HSE06 gives a Cu atom occupying a Cd lattice site (site 2 of 2) in orthorhombic beryllium cadmium oxide (BeCd₃O₄) (space group Pmn2₁, orthorhombic) (1 out of 12) (remark: doubtful: it includes the strain energy of another functional's geometry) a substitution energy of 1.24 eV.
MS-PBEl predicts that a Zn atom occupying an In lattice site in rhombohedral indium cobalt fluoride (InCoF₆) (space group R3̄, rhombohedral) (1 out of 4) (remark: doubtful: it includes the strain energy of another functional's geometry) has a substitution energy of 1.35 eV.
PBEsol predicts that a Sn atom occupying a Sb lattice site (site 2 of 3) in orthorhombic barium palladium copper antimonide (Ba₂PdCu₃Sb₄) (space group C222, orthorhombic) (1 out of 12) has a density of states within about 0.4 eV of the Fermi level of 0.380 states/eV per atom.
r²SCAN predicts that monoclinic ordered In₀.₅Al₀.₅Se (space group Cc, monoclinic) has a hole mass (harmonic mean over directions) of 0.533 m_e.
r²SCAN gives Sr5O4 (space group I4/m) a volume of 20.2 Å³ per atom.
PET-OMat-S (machine-learned potential) predicts that Ge substituting for P in KNa2Au3P2 (space group R-3m) (1 in 16) has a substitution energy of 0.99 eV.
LDA gives a neutral S vacancy (site 1 of 4) in monoclinic ordered Cd₀.₈Hg₀.₂S₀.₈Se₀.₂ (space group Cm, monoclinic) (30-atom simulation cell, with respect to the elemental phases) a formation energy of 2.75 eV.
HSE06 gives a S atom occupying a N lattice site in cubic Y₆In₂NO (space group Fm3̄m, cubic) (x_S = 25%) a density of states within about 0.4 eV of the Fermi level of 0.419 states/eV per atom.